| crystal | space group | case | functional | result | expt. |
|---|---|---|---|---|---|
| cubic LaAlO3 | Pm-3m | +1% uniaxial strain along [001] | DFT (PBE) | strain energy 0.813 meV atom⁻¹; uniaxial stress (tension positive) 2.512 GPa | - |
| zincblende AgBr | - | +1.5% (001) biaxial strain | DFT (PBE) | mass density 4.949 g/cc; average nearest-neighbor distance ⟨dNN⟩ 2.736 Å; shortest bond length from Br to its first coordination sphere 2.736 Å; largest Br–ligand distance in the first coordination shell 2.736 Å; out-of-plane strain normal to (001) -2.601 % | unstrained AgBr (Fm-3m): density 6.477 g/cm³ |
| ordered Na2Se0.25S0.75 | Pm-3m, cubic | - | PET-OMat-S (machine-learned potential) | enthalpy of formation -1.08 eV atom⁻¹ | - |
| CdCuAl4O8 | F-43m, cubic | - | SevenNet-l3i5 (machine-learned potential) | minimum optical phonon frequency ω_min at the Γ point (imaginary modes negative) 136.5 cm-1 | - |